crystal  theory  Ta-F bond length in the transition state (breaking bond) [Å]  modulus of the imaginary harmonic frequency of the transition structure on a rigid slab [cm⁻¹]  net charge on the adsorbate at the saddle point (Bader partitioning) [e]  zero-point energy correction to the forward activation energy [eV]
the reaction Ta(NH3)F2* → Ta(NH3)F* + F* on N-terminated ε-TaN(10-11)  rev-vdW-DF2  2.69  96  0.33  -0.02